Calculated properties

| Crystal | Space group | Case | Method | Result |
|---|---|---|---|---|
| Mo3Al | Pm-3n | W migration by the vacancy mechanism, on Mo's site, paired with a vacancy of Mo | r2SCAN | m_W at the TS 0 Bohr magnetons; saddle-point relaxation volume -1.9 Å^3; d_min(W-Mo) at the TS 2.44 Å; d_min(W-Al) at the TS 2.71 Å |
| Ru2Al3 | I4/mmm | W migration by the vacancy mechanism, on Ru's site, paired with a vacancy of Ru | r2SCAN | m_W at the TS 0 Bohr magnetons; saddle-point relaxation volume 9.3 Å^3; d_min(W-Al) at the TS 2.61 Å; d_min(W-Ru) at the TS 2.68 Å |